First-principles data

LDA gives a substitutional P impurity at the Se site (PSe) (site 2 of 3) in Ba2GeSe4 in P2_1/m, no. 11 (1 in 16) a net μ_spin per cell of 1 μ_B and a largest local spin magnetic moment μ_spin of 0.286 μ_B.
r²SCAN+SOC gives Y3Ir in Pnma, no. 62 (remark: doubtful: it includes the strain energy of another functional's geometry) a heat of formation of -0.62 eV per atom.
HSE06 predicts that a substitutional Mo impurity at the Ge site (MoGe) in rutile GeO2 in P4_2/mnm, no. 136 (1 in 8) has a calculated maximum gap around the Fermi energy of 1.775 eV, a calculated gap between the highest occupied and lowest unoccupied levels of 1.775 eV and a net μ_spin per cell of 2 μ_B. Experimentally, undoped GeO2 (rutile, P42/mnm) has an optical gap of 5.35 eV (direct-allowed transition).
MACE-MPA-0 (machine-learned potential) predicts that the (110) surface of TiIrCoAl in P4mm (8.5 Å film) has a surface formation energy of 1.80 J/m².